At the ωB97X-D3(BJ) level, gaseous FeF2(CO)4⁺ (sextet, cation of: tetracarbonyldifluoroiron) (remark: a ground state's spin is unsure) shows a maximum C–Fe–F valence angle of 164 degrees and a F–Fe–F angle of 113 degrees.

According to ωB97X-D3(BJ), gaseous FeF(CO)4⁺ (quintet, cation of: tetracarbonylfluoroiron) (remark: a ground state's spin is unsure) has a maximum C–Fe–F valence angle of 114 degrees.